Q: What does optB88-vdW give for Hf2MnRh (space group #123)?
A: The DOS near EF (about ±0.2 eV) is 0.257 states/eV per atom.

Task: estimate the N12 result for Li(Zn) in Sc2Rh4ZnSn (space group #166) (1/4 substitution).
Answer: DOS near EF (about ±0.4 eV) 0.260 states/eV per atom